DFT results

With r²SCAN, we obtain for orthorhombic inverse perovskite Ca3OSi (No. 62) a magnetic moment of 0.0 μB per atom.